DFT results

According to r²SCAN, InGaNAs [R3m] (remark: doubtful) has an average band velocity magnitude at E_F of 3.612 10⁵ m/s.
According to LDA, delta-WN [P-6m2] (+3% biaxial strain in the (0001) plane) has an average band velocity magnitude at E_F of 6.955 10⁵ m/s, a strain energy of 36.35 meV atom⁻¹ and an average in-plane stress (σ_xx + σ_yy)/2 (tensile > 0) of 19.23 GPa.
At the LDA level, CdMnO2 [R-3m] (at 10 GPa) shows an average band velocity magnitude at E_F of 2.385 10⁵ m/s and a largest single-site spin moment (m_max) of 4.324 Bohr magnetons.
At the PBE level, delta-NbN shows an average band velocity magnitude at E_F of 8.644 10⁵ m/s.
According to MS2, L12 PdCu3 [Pm-3m] (lattice parameters set to AuCu3 values) (remark: doubtful) has an average band velocity magnitude at E_F of 6.032 10⁵ m/s.
At the TPSS level, hexagonal close-packed Rh (remark: doubtful) shows an average band velocity magnitude at E_F of 3.657 10⁵ m/s.
At the PBEsol level, In3Bi [Fm-3m] (remark: doubtful) shows an average band velocity magnitude at E_F of 9.654 10⁵ m/s.
At the PBEsol level, hexagonal ZrTiN2 [P-6m2] (remark: doubtful) shows an average band velocity magnitude at E_F of 4.262 10⁵ m/s.
At the PW91 level, NiAs-type NiTe (-1.5% equibiaxial strain in (0001), other strain components zero) (remark: doubtful) shows an average band velocity magnitude at E_F of 4.868 10⁵ m/s.
At the MS2 level, hexagonal AgAl [P63/mmc] (lattice parameters set to CoAl values) (remark: doubtful) shows an average band velocity magnitude at E_F of 8.058 10⁵ m/s.
According to LDA, monoclinic NiCu [C2/m] (uniaxial strain ε = -2.4% along [010]) has an average band velocity magnitude at E_F of 2.462 10⁵ m/s, a strain energy of 5.024 meV atom⁻¹ and a uniaxial stress (tension positive) of -6.486 GPa.
At the PBEsol level, hexagonal SiGe [P63/mmc] shows an average band velocity magnitude at E_F of 11.63 10⁵ m/s.
According to PBE+D3(BJ), CuGaO2 [I4mm] (at 16 GPa) has an average band velocity magnitude at E_F of 6.313 10⁵ m/s.
At the LDA level, cubic BaGd [Pm-3m] shows an average band velocity magnitude at E_F of 1.374 10⁵ m/s and a largest single-site spin moment (m_max) of 6.831 Bohr magnetons.
At the PBE+D3(BJ) level, hexagonal close-packed Zn (ε = +2% along [0001], all other strain components zero) (remark: doubtful) shows an average band velocity magnitude at E_F of 14.96 10⁵ m/s and a strain energy of 1.683 meV atom⁻¹.
At the PBEsol level, face-centered cubic Sb (remark: doubtful) shows an average band velocity magnitude at E_F of 14.01 10⁵ m/s.
According to PBEsol, cubic EuTe [Fm-3m] (uniaxial strain ε = +1% along [111]) has an average band velocity magnitude at E_F of 1.554 10⁵ m/s, a largest single-site spin moment (m_max) of 6.600 Bohr magnetons, a strain energy of 0.349 meV atom⁻¹ and a uniaxial stress (tension positive) of 0.423 GPa. As measured, unstrained EuTe (NaCl type, Fm-3m) has an ordered moment of 6.94 μB (for Eu, extrapolated to 0 K).
At the PBE level, cubic LaIn3 [Pm-3m] (remark: doubtful) shows an average band velocity magnitude at E_F of 6.123 10⁵ m/s.
According to AM05, hexagonal close-packed Nb (remark: doubtful) has an average band velocity magnitude at E_F of 4.858 10⁵ m/s.
According to LDA, cubic LuIn3 [Pm-3m] (-3.6% (001) biaxial strain) (remark: doubtful) has an average band velocity magnitude at E_F of 6.735 10⁵ m/s.
At the PBE level, hexagonal HfZrN2 [P-6m2] (-1.5% (11-20) biaxial strain) (remark: doubtful) shows an average band velocity magnitude at E_F of 4.713 10⁵ m/s.
According to MS2, L12 LuAl3 (remark: doubtful) has an average band velocity magnitude at E_F of 7.730 10⁵ m/s.
According to PBEsol, hexagonal Li2Zn [P6/mmm] (remark: doubtful) has an average band velocity magnitude at E_F of 6.902 10⁵ m/s.
According to PBE, CsCl-type LiAg (remark: doubtful) has an average band velocity magnitude at E_F of 10.13 10⁵ m/s.